DFT results

When Hg2Zn3Se2Te3 [R3m, no. 160] is calculated with r2SCAN, the atomic volume is 28.8 Å^3/atom.

We ran HSE06 on TiNi5Sb [P4/mmm, no. 123] and found that its density of states N(E) averaged over approximately E_F ± 0.2 eV is 0.304 states/eV per atom.

When Ti5S4 [I4/m, no. 87] is calculated with PBEsol, the bulk modulus K is 105 GPa.

When Ti2NbRuAl4 [Pmmm] is calculated with PBEsol, the atomic volume is 15.3 Å^3/atom.

When AuGeSb [P213, no. 198] is calculated with r2SCAN, the a is 6.439 Å, the density ρ is 9.736 g/cm^3 and the mean nearest-neighbour (NN) spacing is 2.633 Å.

When SiTe2 (silicon ditelluride) [C2/c, no. 15] is calculated with r²SCAN+D3(BJ) (remark: doubtful), the length of lattice vector b is 9.640 Å.

When HfZrPtTe6 [Cm] is calculated with r²SCAN+rVV10, the ⟨d⟩ from the Te site to its 3 NNs is 2.841 Å.

When AuPd3In2 [Amm2, no. 38] (on the lattice of AuAg3In2) is calculated with HSE06, the density of states N(E) averaged over approximately E_F ± 0.2 eV is 0.346 states/eV per atom.